DFT results

TaTiMoRh in P4mm was studied in GGA-PBEsol, where its density of states within about 0.2 eV of the Fermi level equals 0.554 states/eV per atom, its mean Fermi velocity equals 3.054 10⁵ m/s, its shear modulus (Hill average) equals 72.27 GPa, its Young's modulus (Hill average) equals 195.7 GPa, its elastic constant C11 equals 336.8 GPa and its elastic constant C12 equals 189.1 GPa. Hf2Al in I4/mcm (constrained to the Hf2Si lattice) was studied in GGA-PBEsol, where its density of states within about 0.2 eV of the Fermi level equals 0.966 states/eV per atom.